Calculated properties

- Li2IrCl6 (space group R-3): rMS-RPBEl (remark: doubtful: it includes the strain energy of another functional's geometry) formation energy -0.9 eV/atom
- MgZn3Se2Te2 (space group P3m1), Sb substituting for Zn (next to 1 Se and 3 Te), 1 in 12: MS1 (remark: doubtful) net spin magnetic moment per cell 0.335 μB, maximum site-projected spin moment 0.073 μB
- CaMg2Pd9 (space group P4/mmm), Au_Pd (site 3 of 4), 1-in-18 replacement: BLYP density of states within about 0.4 eV of the Fermi energy 0.768 states/eV per atom
- La2Pd3Zn4Al (space group P-4m2): r2SCAN-L density of states within about 0.4 eV of the Fermi energy 0.558 states/eV per atom
- MgZr3N (space group Cmcm): HSE06 density of states within about 0.4 eV of the Fermi energy 0.459 states/eV per atom
- In8P3As2Sb3 (space group Cm): r2SCANh calculated E_LUMO − E_HOMO 0.063 eV
- Ta3WC3(11-20) surface (space group R3m), 7.7 Å slab: HISS calculated band gap 0.0 eV
- NbSe2IBr (space group P-1): rVV10 (remark: without LO-TO splitting) highest optical phonon frequency at Γ 316 cm⁻¹
- SrCaMg4As2P2 (space group Cmmm): HSE06 ρ_calc 3.171 g/cm^3, average distance from each atom to its closest neighbor 2.751 Å, unit cell dimension a 5.861 Å, lattice constant b 13.21 Å, unit-cell parameter c 5.908 Å, average nearest-neighbor distance around Sr (CN = 8) 3.413 Å
- TaCo3(0001) surface (space group P6_3/mmc), 10.3 Å slab: PBEsol work function 5.0 eV
- ZnSe(11-20) surface (space group R3m), 9.9 Å slab: LDA E_vac − E_VBM 6.0 eV [experiment: ZnSe (F-43m): ionisation energy 6.7 eV (approximate value)]
- IrGeSe (space group P-1), P_Se, 1-in-12 replacement: HSE06 calculated largest gap near EF 1.271 eV, calculated E_LUMO − E_HOMO 0.000 eV
- Si6CGe5 (space group C222), Ga_Si (next to 1 C), 1-in-12 replacement: HSE06 energy of substitution 0.3 eV
- V2Al3(001) surface (space group P4_132), 8.3 Å slab: HSEsol work function 4.3 eV
- HfZr2S3Se3, neutral Zr vacancy (site 2 of 2) in a sheet, 27-atom cell, from the pure elements: PET-OMat-S+D3(BJ) (machine-learned potential) formation energy E_f 6.2 eV
- MnPtGe(11-20) surface (space group P-6m2), 8.5 Å slab: MS-B86bl magnetic moment 1.3 Bohr magnetons per atom
- Zr8CN7 (space group P4/mmm): HSEsol density of states within about 0.4 eV of the Fermi energy 0.257 states/eV per atom
- Ti2Mn3Si(10-10) surface (space group P6_3/mmc), 4.1 Å slab: r2SCAN (remark: doubtful) work function 4.4 eV
- Ga7As5Sb2 (space group Cm): HSE06 calculated largest gap near EF 0.309 eV, calculated E_LUMO − E_HOMO 0.309 eV
- Mg2Au3Ag4 (space group C2/m), neutral Mg_i, 36-site supercell: AM05 density of states within about 0.4 eV of the Fermi energy 0.268 states/eV per atom
- Y4SiGeS2(100) surface (space group I-4m2), 11.3 Å slab: r2SCAN specific surface energy 0.8 J m⁻²
- NbWB(001) surface (space group Cmcm), 7.9 Å slab: r2SCAN density of states within about 0.2 eV of the Fermi energy 0.592 states/eV per atom
- Pd8Sn (space group I4/mmm), (110) surface, 17.6 Å film: r2SCAN density of states within about 0.2 eV of the Fermi energy 1.036 states/eV per atom
- InGa3P4 (space group Pm-3m): PBEsol atomic volume 18 Å3/atom